Simulation summary

[rev-vdW-DF2] reaction PhEt* → cyclo[C(CH2CH2)CHCHCHCHCH]* + H* on Ru(10-15), PhEt: ethylbenzene (remark: not checked against measurements): ΔE_rxn (species adsorbed separately) = -0.35 eV
[rev-vdW-DF2] H-transfer step from adsorbed CH3C(CH2)CH2 to the Mo(110) surface, CH3C(CH2)CH2* → CH3C(CH)CH2* + H* (remark: not checked against measurements): ΔE_rxn (species adsorbed separately) = -0.37 eV
[ωB97M-V//r2SCAN+rVV10] α-cristobalite SiO2(101) terminated by 4.9 non-geminal single silanol groups per nm², reaction O-Hf(MeCp)2(OMe)* + H → O-Hf(MeCp)2* + MeOH (ligand's removal by a hydrogen atom; following O-H* + Hf(MeCp)2Me(OMe) → O-Hf(MeCp)2(OMe)* + CH4; the grafted Hf is bonded to one O of the surface), surface cell area 1.63 nm² (remark: not checked against measurements): overall reaction energy, from separated reactants to separated products = 0.02 eV